When AcPdSn (space group Pnma) is calculated with PBEsol, at 300 K with vibrations, the volume at 300 K with vibrations by PBEsol is 25.58 Å³ per atom.